Calculated properties

When electron-impact ion-pair formation from gas-phase ReOBr giving ReBr⁺ and O⁻ is calculated with B2GP-PLYP-D3(BJ)//ωB97X-D3(BJ) (remark: not checked against measurements; includes a large, rough spin-orbit shift), the thermochemical threshold energy at 0 K is 13.23 eV.
We ran ωB97X-D3(BJ) on gaseous AsH2(NEtMe) (name: (ethylmethylamino)arsine) and found that its shortest As-H distance (center to ligand) is 1.522 Å, its longest As-H distance (center to ligand) is 1.537 Å, its As-N distance is 1.840 Å, its H-As-H angle is 92 degrees, its smallest H-As-N angle is 96 degrees and its largest H-As-N angle is 100 degrees.
When the reaction O-SiH3* + NH2 → O-SiH2* + NH3 (hydrogen abstraction by a radical; following O-H* + SiH3(NiPr2) → O-SiH3* + HNiPr2; the grafted Si is bonded to one O of the surface) on α-cristobalite SiO2(101) with a single-silanol density of 4.9 nm⁻² (cell area 1.63 nm²) is calculated with rev-vdW-DF2//r²SCAN+rVV10 (remark: not checked against measurements; depends by tenths of an eV on whether the radical is hydrogen-bonded; depends on whether the radical takes a hydrogen bond), the activation barrier (from the adsorbed state) is 0.07 eV, the transition-state energy (relative to the separated reactants) is -0.39 eV, the reverse barrier (from the adsorbed products) is 1.05 eV and the overall barrier (largest rise from any state to a later one, desorption included) is 0.57 eV.
When a freestanding (001)-oriented brookite (Pbca) TiO2 film 10 cation layers thick (Miller indices referred to a 9.2 × 5.4 × 5.1 Å cell, clean surface) is calculated with r²SCAN on r²SCAN+rVV10 geometries (remark: not checked against measurements; these methods wrongly put other TiO2 phases below rutile), the energy relative to the bulk rutile (P42/mnm) phase is 149.5 meV per cation and the energy of the crystal that it was cut from relative to the bulk rutile (P42/mnm) phase is -28.7 meV per cation.
When migration of the Sb_Si–V_Si pair in diamond cubic silicon (Fd-3m, #227) (path: the lowest for long-range travel, charge +1) is calculated with r2SCAN (remark: a rival form or path lies close; a doubtful electronic state; it may have changed its form; this method missed its lab check), the migration barrier at a hydrostatic volume change of +1.5% is 1.007 eV and the migration barrier at -1% strain under uniaxial stress along [110] in the most favourable orientation is 1.080 eV.
We ran ωB97M-V/SMD//B3LYP-D4 on the aqueous cleavage of the Si-O bond of Si(OH)3-OPO(OH)2 (a cluster model of phosphosilicate glass) by F⁻ (3 further explicit waters, etchant at 1 mol/L, associative path) (remark: this method missed its lab check; the change with temperature is unreliable) and found that its Gibbs energy barrier at 80 °C (largest rise from the reactants or any minimum reached first) is 29.0 kJ/mol and its log10 of the Eyring rate per bond in s⁻¹ (80 °C, 1 mol/L of etchant) is 8.6.
We ran HSE06 on r²SCAN geometries on a Zn atom (bonded to 4 O; to 5 O without the defect; 2.34 Å from the defect) at interstitial H (charge +1; as a hydroxyl; nearest metals Zn at 2.3 Å, Zn at 2.3 Å, Zn at 2.6 Å, Zn at 2.6 Å and In at 2.8 Å) in amorphous InGaZnO4 (remark: such values missed their lab check; a learned potential made the glass) and found that its quadrupole coupling C_Q of ⁶⁷Zn is 19.7 MHz.
When the gas-phase dissociation Rh(acac)(chd) → Rh(acac) + chd (acac: acetylacetonato, chd: 1,3-cyclohexadiene) is calculated with r²SCAN-D4//ωB97X-D3(BJ) (remark: not checked against measurements; a ground state's spin is unsure), the bond dissociation energy at 0 K is 3.49 eV.
We ran ωB97M-V//ωB97X-D3(BJ) on the gas-phase dissociation SiF3(OPh) → SiF3 + OPh (remark: not checked against measurements) and found that its bond dissociation energy at 0 K is 4.60 eV.
We ran DD-PBE0 on r²SCAN+rVV10 geometries on Ruddlesden-Popper Ba3Ti2O7 ((001) film at +2% biaxial strain, space group Fmm2) (remark: not checked against measurements) and found that its computed band gap is 4.27 eV.
We ran HSE06 ΔSCF on r²SCAN geometries on a Zn atom (with a share of the trapped electrons; neighbours O at 1.99, 2.13 and 2.22 Å; nearest metal Zn at 2.51 Å; 2.69 Å from the defect) at interstitial H (charge -1; as a hydroxyl; nearest metals Zn at 2.5 Å, Zn at 2.6 Å, Zn at 2.7 Å, Ga at 2.8 Å and Ga at 2.8 Å) in amorphous mixed oxide of indium, gallium and zinc in the atomic proportions 1:3:6 (remark: not checked against measurements; a learned potential made the glass; metals trap two of the electrons, and in HSE06 such forms are almost never as stable as charge +1; without the cell's charged background, about 0.2 eV higher per unit of positive charge) and found that its core-level Zn 2p binding-energy shift (relative to its element's mean in the defect-free film) is 0.41 eV.
We ran PBEsol on rescaled r²SCAN geometries on a freestanding 0.57-nm-diameter nanowire oriented along the [100] direction of cubic silver (Fm-3m, #225) (6-atom repeat unit) and found that its density of states at the Fermi level is 0.252 states/(eV atom).